Cu1 Lu1 S2 in Pnma, no. 62 by r²SCAN → mean electron effective mass 0.75 electron masses
Be2 Cl5 Cs1 in P31m, no. 157 by r2SCAN+rVV10 → largest coupling of a longitudinal thickness vibration 5.6 %, largest longitudinal piezoelectric strain coefficient 10.3 pC/N, largest longitudinal piezoelectric stress coefficient 0.23 C/m², largest transverse coefficient e31,f of a clamped film 0.13 C/m², largest longitudinal piezoelectric voltage coefficient 251.0 mV m/N, largest harvesting figure e31,f²/ε 0.4 GPa